Formula; Space group; System; Method; Remark; Isotropic ⁵¹V hyperfine coupling constant [MHz]; ⁵¹V anisotropic hyperfine coupling constant b (A_∥ = A_iso + 2b) [MHz]
4H-SiC; No. 186; substitutional F impurity at the C site adjacent to a substitutional vanadium impurity at the Si site, 4H polytype, charge +3, spin 1/2, on the quasi-cubic site of C and the quasi-cubic site of Si, about C1 symmetry, nucleus: V with 4 C at 1.89 to 2.18 Å and 3 Si at 2.56 to 2.62 Å, part of the defect and with the most spin; r2SCAN on HSE06 geometries; "transition-metal guests' couplings missed their lab check; the orbital term is left out, and may be large"; -43.7; -78.2